DFT results

rVV10 run on InGa₂Te₃ in Cm, free-standing 2D crystal, 2-layer stack finished: electron effective mass = 0.20 m_0
hybrid DFT (HSE06) run on TaNb₂Ir in P4₂/mmc, neutral nitrogen interstitial, 32-atom host supercell finished: DOS near EF (about ±0.4 eV) = 0.437 states/eV per atom
DFT (r2SCAN) run on Ba₂In₄GeSn₃ in P-4m2, neutral missing indium atom (site 3 of 3), 30-atom host supercell finished: DOS near EF (about ±0.4 eV) = 0.357 states/eV per atom
DFT-PBEsol run on MoFe₄ in P-1 finished: DOS near EF (about ±0.4 eV) = 0.798 states/eV per atom, DOS spin polarization near EF = 5.99 %, polycrystalline shear modulus in the Voigt-Reuss-Hill approximation = 97.72 GPa, polycrystalline Young's modulus (Hill) = 256.9 GPa, maximum local spin moment = 2.186 Bohr magnetons, Poisson's ratio (Voigt–Reuss–Hill average) = 0.315
PBEsol+DMFT run on NbGe2 in P6422, (0001) surface, 6.8 Å film finished: maximum PM-phase persistent d-shell moment = 0.195 Bohr magnetons, largest unscreened (instantaneous) d-shell local moment = 1.767 Bohr magnetons, mass enhancement m*/m = 1.100
N12 run on PtPd3As in C2/m finished: mean atomic volume = 15.7 Å³/atom
r2SCAN+SOC run on SrAgCuGe2 in I-4m2, Al substituting for Ge, 10% Al finished: DOS near EF (about ±0.4 eV) = 0.328 states/eV per atom
hybrid DFT (HSE06) run on La₃BiTe₂ in C2/m finished: computed electronic band gap = 0.00 eV
HISS run on AlB₂P₂As, (100) thin film, thickness ≈ 9 Å, indices referred to the ordered cell (remark: doubtful: the gap is so narrow that the bands may be crossed or inverted) finished: computed electronic band gap = 0.12 eV
HISS run on Hf₄Nb₂Al₃C₃ in C2/c, neutral missing hafnium atom (site 1 of 2), 24-atom host supercell finished: DOS near EF (about ±0.4 eV) = 0.322 states/eV per atom
DFT (r2SCAN) run on YScNb₂O₈ in C2, chlorine incorporated on the oxygen sublattice (site 4 of 4), 1 out of 16 finished: unit cell dimension a = 7.119 angstrom, lattice constant b = 10.92 angstrom, c lattice constant = 5.120 angstrom, mean nearest-neighbor distance dNN of the dopant site = 2.439 angstrom, change in average atomic volume = 5.379 %
hybrid DFT (HSE06) run on V₅S₈ in C2/m, phosphorus incorporated on the vanadium sublattice (site 1 of 3), x_P = 5% finished: total spin magnetic moment of the cell = 34 Bohr magnetons, maximum local spin moment = 1.947 Bohr magnetons
DFT (r2SCAN) run on Pd₂Au₆Al in C2/m, (110) surface, film thickness 5.8 Å finished: computed electronic band gap = 0.00 eV
hybrid DFT (HSE06) run on HfAuN in I4/mmm, (100) surface, film thickness 3.9 Å (remark: doubtful: this k-mesh is coarse for a metal) finished: ionization potential = 5.00 eV
r2SCAN+rVV10 run on Y₃Pt₂Ni in P2₁/m finished: DOS near EF (about ±0.4 eV) = 0.618 states/eV per atom
DFT-PBEsol run on Y3Co2 in P-3m1, (0001) surface, 11.6 Å film finished: computed electronic band gap = 0.00 eV